| Formula | Symmetry | System | Method | Remark | Result |
|---|---|---|---|---|---|
| β-Si3N4(0001) with 6.0 surface NH2 and 6.0 surface NH species per square nanometre | - | reaction N-Si(SiCl3)Cl2* + N2H4 → N-Si(SiCl3)Cl(NHNH2)* + HCl (co-reactant's ligand exchange; following N-H* + Si2Cl6 → N-Si(SiCl3)Cl2* + HCl; the grafted Si is bonded to one NH of the surface; SiCl3 = trichlorosilyl), 1.50 nm² slab cell | transition-state theory on HSE06-D3(BJ)//r²SCAN+rVV10 | r2SCAN+rVV10 missed its lab check on barriers; a higher saddle may lie on the way; the products lie above the transition state | log₁₀ of the first-order rate constant for reaction from the adsorbed state, in s⁻¹, at 300 °C 6.4; log₁₀ of the first-order rate constant for reaction from the adsorbed state, in s⁻¹, at 400 °C 7.6 |
| clean GaP(110) surface | - | reaction Sb(CH3)3(g) → Sb(CH3)2* + CH3* (dissociative adsorption; Sb(CH3)2 goes to the P atom and CH3 to the Ga atom) at two bonded surface atoms (bare Ga and bare P), periodic cell with a 1.25 nm² cross section | rev-vdW-DF2//r²SCAN+rVV10 | not checked against measurements | energy change on reactant adsorption (adsorbed minus separated) -1.08 eV; reaction energy relative to the separated reactants -1.38 eV |
| bare, unpassivated (10-10) GaN | - | Cl atom (in AlCl2; bonded to Al, and to Ga of the surface) of reacted AlCl3 (split into AlCl2 (on Ga and N) and Cl (on Ga)), coverage 1.01 × 10¹⁴ cm⁻² | r²SCAN ΔSCF on r²SCAN+rVV10 geometries | its lab check passed, but had no case like this; other products may be lower | Cl 2p3/2 core-level binding energy (CLBE, from the surface's pre-adsorption vacuum level, aligned to one measured peak) 204.61 eV |
| ordered Ga0.125Al0.875N | Cm, No. 8 | Li_Al, ordered compound, not a random alloy, Wyckoff site 2a, 4 × N at d_avg = 1.90 Å | HSE06 hybrid DFT | the host's gap may be too narrow | transition level ε(+1/0) measured from the VBM 0.30 eV; transition level ε(+1/0) measured down from the CBM 4.93 eV; transition level ε(0/−1) measured from the VBM 1.01 eV; transition level ε(0/−1) measured down from the CBM 4.22 eV |